Computed values

Crystal	Space group	System	Method	Remark	Net p spin on the atom (in its PAW sphere) [electrons]
wurtzite GaN	P63mc	In on Ga's site next to Mn on Ga's site, charge +2, spin 1, about C1 symmetry, nucleus: N with 1 Mn at 1.82 Å and 3 Ga at 2.04 Å, 1.82 Å from the atom with the most spin, mean of 2 alike	DFT-HSE06	-	-0.062
alpha-Al2O3	R-3c, no. 167	O monovacancy neighboring Ca substituting for Al, charge 0, spin 1/2, about C1 symmetry, nucleus: O with 4 Al at 1.85 to 1.98 Å, 1.96 Å from the atom with the most spin	DFT-HSE06	-	0.031
w-AlN	-	vanadium substituting for Al, charge +1, spin 1/2, about Cs symmetry, nucleus: N with 1 V at 1.91 Å and 3 Al at 1.92 to 1.93 Å, 1.91 Å from the atom with the most spin, mean of 3 alike	DFT-HSE06	sensitive to the k-mesh	-0.007
monoclinic ZrO2	P21/c	Ge on Zr's site next to Ge on Zr's site, charge -1, spin 1/2, about C1 symmetry, nucleus: O with 1 Ge at 1.84 Å and 2 Zr at 2.07 to 2.15 Å, 1.84 Å from the atom with the most spin	DFT-HSE06	this charge is never the stable one	0.067
o-HfO2	Pca21, no. 29	Si substituting for Hf neighboring Al substituting for Hf, charge 0, spin 1/2, about C1 symmetry, nucleus: O with 1 Si at 1.66 Å and 2 Hf at 2.19 to 2.34 Å, 2.57 Å from the atom with the most spin	DFT-HSE06	a lower, rearranged state exists; the electron may be partly the host's own	0.052
HfZrO4	Pc, no. 7	Si substituting for Hf neighboring N substituting for O, polar orthorhombic phase, Hf and Zr in alternate (001) planes, charge +2, spin 1/2, on the O site with 2 Hf and 2 Zr at a mean 2.19 Å, about C1 symmetry, nucleus: O with 1 Hf at 2.07 Å and 2 Zr at 2.11 to 2.18 Å, 2.51 Å from the atom with the most spin	DFT-HSE06	-	0.049
h-BN	-	Si substituting for B neighboring C substituting for N, at the measured lattice, charge +1, spin 1/2, about Cs symmetry, nucleus: N with 3 B at 1.44 to 1.46 Å, 2.57 Å from the atom with the most spin, mean of 2 alike	DFT-HSE06	-	0.016